Computed values

DFT-PBEsol gives Zr3VC4 [No. 221] (-1% (110) biaxial strain) a density of states within about 0.2 eV of the Fermi energy of 0.333 states/eV per atom, an energy relative to the unstrained structure of 4.163 meV/atom and an average in-plane stress (tensile positive) of -5.517 GPa.

DFT-r2SCAN gives ordered Fe3Ge0.5Si0.5 [No. 123] (+2% (001) biaxial strain) a density of states within about 0.2 eV of the Fermi energy of 0.458 states/eV per atom, a spin polarisation in the vicinity of the Fermi level of -0.90 % and a maximum local spin moment of 2.704 Bohr magnetons.

PBE+D3(BJ) gives NbReS4 [No. 187] a density of states within about 0.2 eV of the Fermi energy of 0.711 states/eV per atom, a spin polarisation in the vicinity of the Fermi level of 9.73 % and a maximum local spin moment of 0.213 Bohr magnetons.

DFT-r2SCAN gives NiV2S4 [No. 12] (applied [100]–[010] shear of +3.38%) a density of states within about 0.2 eV of the Fermi energy of 0.698 states/eV per atom.

revTPSS gives rutile niobium dioxide a density of states within about 0.2 eV of the Fermi energy of 0.513 states/eV per atom.

DFT-PBE gives InAuSb2 [No. 115] (keeping the InGaSb2 lattice) a density of states within about 0.2 eV of the Fermi energy of 0.549 states/eV per atom and an average Fermi velocity of 6.094 10⁵ m/s.

revTPSS gives CdSnSb2 [No. 160] (-3% (0001) biaxial strain) a density of states within about 0.2 eV of the Fermi energy of 0.217 states/eV per atom and an average Fermi velocity of 5.364 10⁵ m/s.

DFT-PBE predicts that YRu3SnSi [No. 187] (+3.6% biaxial strain parallel to (0001), zero out-of-plane strain) has a density of states within about 0.2 eV of the Fermi energy of 1.019 states/eV per atom, a spin polarisation in the vicinity of the Fermi level of -21.29 %, a maximum local spin moment of 0.253 Bohr magnetons, an energy relative to the unstrained structure of 41.27 meV/atom and an average in-plane stress (tensile positive) of 9.383 GPa.

DFT-PBE predicts that TiVO4 [No. 65] (uniaxial strain ε = -2% along [001]) has a density of states within about 0.2 eV of the Fermi energy of 0.439 states/eV per atom, a spin polarisation in the vicinity of the Fermi level of 98.14 %, a maximum local spin moment of 0.760 Bohr magnetons, an energy relative to the unstrained structure of 5.089 meV/atom and a uniaxial stress (+ tensile, − compressive) of -7.992 GPa.

LDA (VWN) predicts that SnZnS2 [No. 99] has a density of states within about 0.2 eV of the Fermi energy of 0.193 states/eV per atom and an average Fermi velocity of 4.310 10⁵ m/s.

DFT-PBE gives β-nickel monoaluminide (-0.8% (111) biaxial strain) a density of states within about 0.2 eV of the Fermi energy of 0.411 states/eV per atom, an average Fermi velocity of 7.332 10⁵ m/s, an energy relative to the unstrained structure of 1.736 meV/atom and an average in-plane stress (tensile positive) of -2.918 GPa.

vdW-DF-cx predicts that yttrium nickel borocarbide (YNi2B2C) [No. 139] (+1% (001) biaxial strain) has a density of states within about 0.2 eV of the Fermi energy of 0.461 states/eV per atom, an energy relative to the unstrained structure of 2.066 meV/atom and an average in-plane stress (tensile positive) of 3.174 GPa.

GFN1-xTB (tight binding) gives a sheet of NbSe2 a density of states within about 0.2 eV of the Fermi energy of 1.607 states/eV per atom and an average in-plane Young's modulus of the sheet of 4.84 N/m.

DFT-PBEsol predicts that Ni4AlSi [No. 187] has a density of states within about 0.2 eV of the Fermi energy of 0.519 states/eV per atom.

DFT-PBE gives a freestanding sheet of ScGeInTe4 a density of states within about 0.2 eV of the Fermi energy of 0.440 states/eV per atom.

TPSS predicts that ordered NiS0.5Se0.5 [No. 166] has a density of states within about 0.2 eV of the Fermi energy of 0.646 states/eV per atom and an average Fermi velocity of 4.976 10⁵ m/s.